As dangling bond (backed by one As, one Ga and one In) with O in place of the As near the interface of Al2O3 on As-terminated In0.5Ga0.5As(001), 0.9 Å into the In0.5Ga0.5As from interface 1, the upper As-terminated (001) face of In0.5Ga0.5As against Al2O3 | TASK (remark: one site in one model; a metastable level in HSE06; the same calculation in HSE06 missed its lab check) | E(0/-1) − EV, with EV of In0.5Ga0.5As 0.07 eV